Simulation summary

1. BiGaAsSb (space group R3m): MACE-MPA-0 (machine-learned potential) cell volume per atom 25.7 Å³ per atom
2. InSc₃O₆ (space group Pm): DFT-LDA computed bandgap energy 2.71 eV
3. HfTi4N5 (space group R-3m): r²SCAN N(E) within ~0.2 eV of E_F 0.405 states/eV per atom
4. Hg3ZnS2Se2 (space group Cm): GGA-PBEsol cell volume per atom 25.4 Å³ per atom